tetragonal Sr<sub>2</sub>AgBi (P4/mmm), input structure: variant 2 in space group P4/mmm; AM05 (remark: doubtful: it includes the strain energy of another functional's geometry); energy relative to the P4/mmm (form 1) structure -47.08 meV/atom